Computed values

Within PBEsol, CoNi₇ (I4/mmm) is found to have a net magnetic moment of 0.76 μB/atom. Mg2B3 (C2/m) was studied in r2SCAN, where its density of states within about 0.2 eV of the Fermi level equals 0.398 states/eV per atom. Pb₂Hg₂SeTe₃ (R3̄m) was studied in r2SCAN, where its volume equals 30.2 Å³/atom. Ir₂AuCu₂₁ (P2/m) was studied in LDA (remark: doubtful: it includes the strain energy of another functional's geometry), where its formation energy equals 0.08 eV/atom.